La2GeAs in Cmcm, (010) surface | r2SCAN | surface energy: 0.69 J/m2
InGa<sub>2</sub>N<sub>3</sub>(110) surface in Cmc2<sub>1</sub> | r2SCAN+rVV10 | surface energy: 2.00 J/m2
LaCuOSe in P4/nmm, (101) surface | r2SCAN | surface energy: 0.74 J/m2
UMn<sub>6</sub>Ge<sub>6</sub>(101) surface in Immm | r2SCAN | surface energy: 1.33 J/m2
TiMo(010) surface in Cmmm | r2SCAN | surface energy: 2.33 J/m2
MgBe<sub>2</sub>Te<sub>3</sub>(010) surface in Cmc2<sub>1</sub> | r2SCAN | surface energy: 0.35 J/m2
Zr<sub>3</sub>SiO<sub>8</sub>(001) surface in I-42m | r2SCAN | surface energy: 1.39 J/m2
Ti<sub>4</sub>GeSi<sub>7</sub>(211) surface in I2<sub>1</sub>2<sub>1</sub>2<sub>1</sub> | r2SCAN | surface energy: 1.86 J/m2
AlOF in Pnma, (010) surface | r2SCAN | surface energy: 0.47 J/m2
SrAu2Al2 in I4/mmm, (105) surface | r2SCAN | surface energy: 1.01 J/m2
Nb<sub>5</sub>Al<sub>2</sub>C<sub>3</sub>(0001) surface in R-3m | r2SCAN | surface energy: 2.49 J/m2
Zn<sub>2</sub>NCl(011) surface in Pna2<sub>1</sub> | r2SCAN | surface energy: 0.73 J/m2
GaNbF<sub>6</sub>(01-12) surface in R-3 | r2SCAN | surface energy: 0.03 J/m2
SrGaGe(10-13) surface in P6<sub>3</sub>/mmc | r2SCAN | surface energy: 0.69 J/m2
chalcopyrite BeSnAs2 in I-42d, (110) surface | r2SCAN+rVV10 | surface energy: 0.97 J/m2
ScFe6Ga6 in Immm, (001) surface | r2SCAN | surface energy: 1.73 J/m2
ditungsten trinitride(021) surface in Cm | r2SCAN | surface energy: 2.52 J/m2
NiTeO<sub>4</sub>(11-1) surface in P2<sub>1</sub>/c | r2SCAN+U | surface energy: 1.07 J/m2
CuGeAs<sub>2</sub>(112) surface in I-42d | r2SCAN | surface energy: 0.68 J/m2
Ca<sub>6</sub>N<sub>3</sub>ClF<sub>2</sub>(01-13) surface in P-3m1 | r2SCAN | surface energy: 0.74 J/m2
L12 hafnium trialuminide(221) surface | r2SCAN | surface energy: 1.41 J/m2
L12 Cu<sub>3</sub>Au(221) surface in Pm-3m | r2SCAN | surface energy: 1.48 J/m2
KBaHg<sub>6</sub>(10-10) surface in P-6m2 | r2SCAN | surface energy: 0.33 J/m2
Zr<sub>2</sub>Nb<sub>2</sub>C<sub>3</sub>(101) surface in C2/m | r2SCAN | surface energy: 2.14 J/m2
NaCdAlF6 in Pnma, (011) surface | r2SCAN | surface energy: 0.53 J/m2
CaWO4 in I41/a, (114) surface | r2SCAN | surface energy: 0.68 J/m2
InB3O6 in C2, (10-1) surface | r2SCAN | surface energy: 0.83 J/m2
RaCu<sub>2</sub>O<sub>2</sub>(103) surface in I4<sub>1</sub>/amd | r2SCAN | surface energy: 0.66 J/m2
Cu<sub>3</sub>FeS<sub>4</sub>(110) surface in I-42m | r2SCAN | surface energy: 0.63 J/m2
β-GaO(OH) in Pmn21, (001) surface | r2SCAN (remark: may be polar) | surface energy: 0.94 J/m2
CaCu<sub>2</sub>O<sub>2</sub>(100) surface in I4<sub>1</sub>/amd | r2SCAN | surface energy: 0.76 J/m2
Cu<sub>6</sub>InGe(010) surface in Pmm2 | r2SCAN+rVV10 | surface energy: 1.49 J/m2